Simulation summary

formula	space group	functional	result
HgVBr₂	No. 13	r2SCAN+U+rVV10	mean Bader charge (Hg) 0.01 e; mean Bader charge (V) 1.33 e; mean Bader charge (Br) -0.67 e
Ru₆Al₅Si	No. 65	r2SCAN	mean Bader charge (Ru) -1.85 e; mean Bader charge (Al) 2.10 e; mean Bader charge (Si) 0.59 e
Heusler MgNi₂Sn	-	r2SCAN	mean Bader charge (Mg) 1.60 e; mean Bader charge (Ni) -0.73 e; mean Bader charge (Sn) -0.14 e
Sc₂GeS₄	No. 62	r2SCAN	mean Bader charge (Sc) 1.87 e; mean Bader charge (Ge) 0.95 e; mean Bader charge (S) -1.17 e
MoIr₂Zn	No. 123	r2SCAN	mean Bader charge (Mo) 1.01 e; mean Bader charge (Ir) -0.76 e; mean Bader charge (Zn) 0.51 e
Mg₃Rh₂In	No. 65	r2SCAN	mean Bader charge (Mg) 1.53 e; mean Bader charge (Rh) -1.95 e; mean Bader charge (In) -0.69 e
Cu₃AuF₈	No. 2	r2SCAN+U	mean Bader charge (Cu) 1.43 e; mean Bader charge (Au) 1.24 e; mean Bader charge (F) -0.69 e
La₂YMg	No. 99	r2SCAN	mean Bader charge (La) 0.18 e; mean Bader charge (Y) 0.50 e; mean Bader charge (Mg) -0.81 e